Calculated properties

Cu2WP2Cl2, neutral Cl vacancy in a sheet, 28-atom cell by PBEsol0 => calculated HOMO-LUMO gap 1.502 eV, net μ_spin per cell 1 Bohr magnetons, maximum local spin moment 0.434 Bohr magnetons
SiGe (Cm), neutral V(Ge) (next to 2 Ge and 2 Si), 30-site supercell by MS2 => calculated HOMO-LUMO gap 0.000 eV
niobium phosphide (I41md), Se(P), doped with 25% selenium by r2SCAN => calculated HOMO-LUMO gap 0.000 eV
WMoSi4 (P2), Ga(Si) (site 4 of 8), 1 out of 24 by PBE => calculated HOMO-LUMO gap 0.000 eV